Calculated properties

HSE06 predicts that Ca substituting for Mg in SrMgCu2Ga2 (C2/m) (1 in 4) (remark: doubtful: it includes the strain energy of another functional's geometry) has a substitution energy of 0.54 eV. HISS+SOC predicts that Sc2AsSb(110) (P4/mmm) (d_slab = 11.2 Å) (remark: doubtful) has a calculated band gap of 0.22 eV. HSE06 predicts that the (110) surface of Ta2NbRu (Fm-3m) (6.8 Å film) has a calculated band gap of 0.00 eV. r²SCAN predicts that Te_{P} (site 2 of 2) in Mg2NaKP2 (P4mm) (1 out of 8) has a lattice constant a of 4.439 Å, a lattice constant c of 7.401 Å, a mean distance from the doped site to its 4 nearest neighbours of 2.975 Å and a change in volume per atom of 4.307 %. TPSS predicts that a nanosheet of Ge2Bi2S5 (P-3m1) (1 monolayer) has a calculated smallest direct gap of 0.848 eV. PBEsol predicts that Si_{As} (next to 3 Al and 1 B) in AlB2As3 (P3m1) (1 out of 27) has a calculated gap between filled and empty levels of 0.000 eV. r²SCAN gives a sheet of CrPS3Te a largest spin moment on one atom of 2.985 μB. r²SCAN predicts that S_{Ge}^{0} in Y6Ge2Se3S (P-1) (36-atom simulation cell) has a mean outward shift of the defect site's first shell of neighbours of 0.001 Å and a largest shift of a host atom of 0.046 Å. HSE06 gives NbWMo2C2 (P21) (remark: doubtful: it includes the strain energy of another functional's geometry) a formation energy of -0.28 eV/atom. PBEsol predicts that a (110) thin film of ZnIrScY (thickness ≈ 10 Å, Zr substituted for the outermost Sc) has a calculated band gap of 0.00 eV. PBEsol gives chalcopyrite CGSe(110) (I-42d) (d_slab = 7.9 Å) a mean distance to the nearest neighbour of 2.362 Å, a distance between the film's outermost nuclei of 6.670 Å and a shortest distance between two atoms of 2.309 Å. r²SCAN+D3(BJ) gives Cu3Pd3Pt(10-11) (R-3) (d_slab = 11.0 Å) a density of states within about 0.2 eV of the Fermi level of 0.946 states/eV per atom. r²SCAN predicts that Se_{Po}^{0} in Ba3Se2Po (P-3m1) (24-atom simulation cell) has a mean outward shift of the defect site's first shell of neighbours of -0.113 Å and a largest shift of a host atom of 0.114 Å. HSE06 predicts that Br_{Se} (site 1 of 2) in CdBeSe2 (Pmc21) (1 out of 16) (remark: doubtful: it includes the strain energy of another functional's geometry) has a substitution energy of 2.07 eV. MACE-MPA-0 (machine-learned potential) gives Mo2NbTa (Cmm2) a bulk modulus of 260 GPa. MACE-MPA-0 (machine-learned potential) predicts that Mg_{Nb}^{0} (6-fold site) in Nb2Mg2O7 (P-1) (44-atom supercell, referenced to the pure elements) has a formation energy of 6.02 eV. PBEsol gives Pb_{In} in InPd2Zr3 (P4/mmm) (1 out of 4) (remark: doubtful: it relaxed to a cell whose proportions differ from the given one's by over 8%) a density of states within about 0.4 eV of the Fermi level of 0.882 states/eV per atom. LDA gives Cd4S3Te (Cm) a calculated smallest direct gap of 0.183 eV. PBEsol gives Si3C2Ge (P-4m2) a density of states within about 0.4 eV of the Fermi level of 0.187 states/eV per atom. PBEsol predicts that CoMoVTi(110) (F-43m) (d_slab = 6.3 Å) has a work function of 4.62 eV. r²SCAN predicts that Sn2Ni3(10-11) (R-3m) (d_slab = 4.4 Å) has a mean distance to the nearest neighbour of 2.444 Å, a distance between the film's outermost nuclei of 3.525 Å and a shortest distance between two atoms of 2.349 Å. HSE06 gives Mo substituting for Mn in MnAgIn2Te4 (I-42m) (1 in 4) a net spin moment of the cell of 17.75 μB and a largest spin moment on one atom of 4.582 μB. r²SCAN gives a (11-20) thin film of CrLiSe2 (~7 Å slab cut parallel to {110} of the cubic parent structure, with Cu occupying the outermost Li sites) an ionization energy of 5.27 eV. N12 gives the (110) surface of Sc5Pd4Al (P4/mmm) (9.3 Å film) a work function of 3.34 eV. HSE06 predicts that Sn2Zr3Sc (P-4m2) has a density of states within about 0.4 eV of the Fermi level of 0.649 states/eV per atom. LDA gives Y3Sc2 (R-3m) a density of states within about 0.2 eV of the Fermi level of 1.663 states/eV per atom. r²SCAN gives Ta3B2 (P4/mbm) a density of states within about 0.2 eV of the Fermi level of 0.257 states/eV per atom. r²SCAN predicts that V_{Ti}^{0} in MnTi4Se8 (I-4m2) (26-atom supercell, referenced to the pure elements) has a formation energy of 3.69 eV. r²SCAN predicts that orthorhombic lanthanum orthotantalate(110) (d_slab = 3.8 Å) has an ionization energy of 6.18 eV. LDA predicts that a neutral Ga vacancy (site 3 of 7) in Ga7AlTe4Se4 (P3m1) (48-atom cell) has a calculated gap between filled and empty levels of 0.000 eV. vdW-DF3-opt1 gives Br_{S} (next to 3 Ta) in Sn3Ta2S2Se8 (P3m1) (1 out of 6) a density of states within about 0.4 eV of the Fermi level of 0.303 states/eV per atom. r²SCAN+SOC predicts that Cu2Ag(0001) (P3112) (d_slab = 13.0 Å) has a calculated band gap of 0.00 eV.